Formula	Symmetry	Functional	Result
orthorhombic Cu2MgSiSe3S	Pmn21	r²SCAN+rVV10	calculated bandgap energy 1.59 eV
rhombohedral Nb2W3Mo2	R-3m	DFT-r2SCAN	H adsorption energy (r2SCAN) -0.93 eV; N adsorption energy (r2SCAN) -2.40 eV; E_ads(H) − E_ads(N) (r2SCAN) 1.46 eV